DFT results

| formula | symmetry | case | theory | result |
|---|---|---|---|---|
| orthorhombic Ir2NbO8Ti | Cmmm | oxygen-site nitrogen (NO) (next to 2 Ir and 1 Ti), 1-in-16 replacement | r²SCAN | lattice parameter a 6.533 Å; cell parameter along the b axis 6.527 Å; cell parameter along the c axis 6.224 Å; average distance from the dopant site to its 3 nearest neighbors 1.974 Å; relative change in volume per atom 0.375 % |
| trigonal Co2Ni | P-3m1 | - | PBEsol | lattice parameter a 2.444 Å; cell parameter along the c axis 6.005 Å; theoretical density 9.438 g/cm^3; average nearest-neighbour interatomic distance 2.426 Å; shortest interatomic distance 2.416 Å |
| orthorhombic Hf2N5Ti2Zr | Imm2 | - | r²SCAN | lattice parameter a 3.138 Å; cell parameter along the b axis 4.440 Å; cell parameter along the c axis 15.68 Å |
| CdI2-type Br2Mg | P-3m1 | bromine-site tellurium (TeBr), 1-in-18 doping, with -0.5% equibiaxial strain parallel to (0001) | PBE+D3(BJ) | lattice parameter a 3.795 Å; cell parameter along the c axis 6.389 Å; average distance from the dopant site to its 3 nearest neighbors 2.892 Å; relative change in volume per atom 1.687 % |
| hexagonal C2NbV | P-6m2 | - | PBEsol | lattice parameter a 2.932 Å; cell parameter along the c axis 5.490 Å |
| TaVO5 | P21/m | N substituting for O (site 2 of 5), 5% N | r²SCAN | lattice parameter a 3.903 Å; cell parameter along the b axis 3.746 Å; cell parameter along the c axis 12.43 Å; average distance from the dopant site to its 2 nearest neighbors 2.004 Å; relative change in volume per atom 0.583 % |
| rhombohedral As2MgSn | R3m | - | PBEsol | lattice parameter a 4.290 Å; cell parameter along the c axis 20.76 Å |
| rhombohedral PbSSeSn | R3m | tin-site bismuth (BiSn), 1-in-7 replacement | PBEsol | lattice parameter a 4.184 Å; cell parameter along the c axis 20.67 Å; average distance from the dopant site to its 6 nearest neighbors 2.904 Å; relative change in volume per atom 0.432 % |
| AlN | - | nanosheet | PBE | lattice parameter a 3.127 Å; height difference Δz between the highest and lowest atoms 0.000 Å |
| trigonal Ga4SSe2Te | P3m1 | selenium-site phosphorus (PSe) (site 2 of 2), doped with 12.5% phosphorus | PBE+D3(BJ) | lattice parameter a 3.819 Å; cell parameter along the c axis 15.50 Å; average distance from the dopant site to its 3 nearest neighbors 2.336 Å; relative change in volume per atom -1.809 % |
| hexagonal AlInO3 | P63/mmc | oxygen-site fluorine (FO) (4-fold site), 1-in-18 replacement | r²SCAN | lattice parameter a 3.268 Å; cell parameter along the c axis 12.02 Å; average distance from the dopant site to its nearest neighbor 1.947 Å; relative change in volume per atom 2.075 % |
| trigonal Ge3Sn | P3m1 | - | PBE | lattice parameter a 4.235 Å; cell parameter along the c axis 13.86 Å |